First-principles data

[transition-state theory on r²SCAN+rVV10] methylated amorphous SiO2 with 2.8 Si-CH3/nm² and 1.4 OH/nm² (model of SiOCH), reaction Ru(tmm)(CO)3 → Ru(tmm)(CO)2* + CO (Ru(tmm)(CO)3 = tricarbonyl(trimethylenemethane)ruthenium) at a full inhibitor layer of (dimethylamino)trimethylsilane (bound by SiMe3(NMe2) + H* → SiC3H9* + C2H7N; 0.7 per nm²), 1.45 nm² periodic slab, gas held at 10 Pa (remark: not checked against measurements; one patch of a glass that a learned potential made; the slab may have a lower form; with estimated vibrations): log10 of the desorption rate constant of the gaseous product in s⁻¹ at 250 °C = 12.2, log10 γ (γ = reaction probability per collision) at 250 °C = -18.3